Computed values

| Formula | Symmetry | System | Theory | Remark | γ_surf [J m-2] |
|---|---|---|---|---|---|
| Ag2Ta3(110) surface | I4/mmm | film thickness 9.5 Å | HISS | doubtful: it includes the strain energy of another functional's geometry | 2.08 |